Calculated properties

According to r2SCAN+rVV10, NaNi3AlO8 (P-3m1, No. 164) has a magnetic moment per atom of 0.00 μB/atom. At the r2SCAN level, ScHfMoReC4 (P3m1) shows a magnetic moment per atom of 0.00 μB/atom.